First-principles data

* otherwise H-covered Si(110), band of the Ge-H stretch of GeH3 bonded to Ge (mixed with the Si-H stretch of SiH bonded to three Si; 2 modes per cell) at the reacting site after the step Ge2H6(g) → GeH3* + GeH3* (at two bonded surface atoms (bare Ge and bare Ge)), 1.3 nm² cell: rev-vdW-DF2 (remark: the product may have lower forms) mean length of the stretching bonds 1.536 Å
* pristine Mo(110), band of the symmetric C-H stretch of CH3 bonded to Si (one mode per cell) at the reacting site after the step SiHMe3 → SiMe3* + H*, A_cell = 1.1 nm²: PBEsol (remark: the product may have lower forms) mean length of the stretching bonds 1.104 Å
* Ru(0001), with a quarter layer of O in hcp hollows (2×2), band of the Hf-Cl stretch of Cl bonded to Hf (one mode per cell) at the reacting site after the step HfCl4 → HfCl3* + Cl*, 1.0 nm² cell: PBEsol (remark: the product may have lower forms) mean length of the stretching bonds 2.345 Å
* α-cristobalite SiO2(101) surface with 4.9 single silanol groups per nm², band of the O-H stretch of hydrogen-bonded OH bonded to Si (2 modes per cell) at the reacting site before the step Hf-O-H* + InMe3 → Hf-O-InMe2* + CH4 (earlier: HfCl4 binds at O-H and loses Cl as HCl, then H2O replaces the grafted group's Cl with OH, releasing HCl (three times)), A_cell = 1.6 nm²: PBEsol mean length of the stretching bonds 1.004 Å